Crystal	System	Method	Remark	Be 1s core-level binding energy shift relative to substitutional Be on the Si site in charge state -2 [eV]
4H-SiC	H–Be complex (H_i–Be_Si), 4H polytype, charge -1, on the Si site with 4 C at 1.89 to 1.90 Å, atom: Be with 1 H at 1.57 Å and 3 C at 1.79 to 1.80 Å, part of the defect	HSE06 ΔSCF on r2SCAN geometries	such values missed their lab check, which had only other elements	1.01